## Pb<sub>2</sub>ZnSe<sub>3</sub> [Immm]
PET-OMat-S (machine-learned potential) results
formation energy: -0.5 eV/atom

## La<sub>3</sub>AlO<sub>6</sub> [R32]
SCAN results
remark: doubtful: it includes the strain energy of another functional's geometry
formation energy: -3.6 eV/atom